Computed values

Within r2SCAN+rVV10, a Ga atom (bonded to 3 C, and to O of the surface) of intact adsorbed GaEt3 on a-Al₂O₃ (7.2 F/nm²) (coverage = 0.90/nm2) (remark: one small patch, and a learned potential made the glass; the surface is metastable, as it has a lower form; a bond of the surface opens) is found to have a d_min(Ga–C) of 1.95 Å, a maximum Ga–C bond length of 2.27 Å, a r(Ga_ads–O_surf) of 2.16 Å and a height above the topmost non-hydrogen atom of the adsorbate-free surface of 0.1 Å. A Ga atom (bonded to 3 C, and to O of the surface) of intact adsorbed GaMe3 on bare anatase TiO2(101) (coverage 0.86 per nm²) was studied in r2SCAN+rVV10, where its d_min(Ga–C) equals 1.97 Å, its maximum Ga–C bond length equals 1.99 Å, its r(Ga_ads–O_surf) equals 2.14 Å and its height above the topmost non-hydrogen atom of the adsorbate-free surface equals 1.9 Å.